compound	case	theory	remark	greatest force pulling the departing fragment back [eV/Å]	rise of the departing fragment at the greatest force [Å]
rearranged form of amorphous SiO2 with OH, then modified (added HCl: 2.8 per nm²)	recoil ejection of Cl from the surface, kick along the outward normal to the Cl atom, which has no covalent bonds to the surface and lies 0.25 Å below the highest atom, 1.45 nm² cell at 0 K, one trajectory after a recoil of 1.915 eV, the departing fragment being the kicked atoms with any ligands that hung on them, less any that have broken away	r²SCAN molecular dynamics	may be off, as the trajectory didn't conserve energy well; a learned potential made the glass	1.19	1.62